First-principles data

crystal & symmetry & system & method & result \\
\hline
BiCuO4 & Cmmm & +1% biaxial strain in the (001) plane & LDA (VWN) & DOS near E$_{F}$ (about ±0.2 eV) 0.408 states/eV per atom \\
IrPt$_{4}$ & I4/m & - & PBEsol & DOS near E$_{F}$ (about ±0.2 eV) 1.522 states/eV per atom; G$_{VRH}$ 101.5 GPa; modulus of elasticity (Hill average) 274.3 GPa; elastic constant C$_{11}$ 429.4 GPa; elastic constant C$_{12}$ 239.2 GPa; elastic constant C$_{13}$ 252.6 GPa \\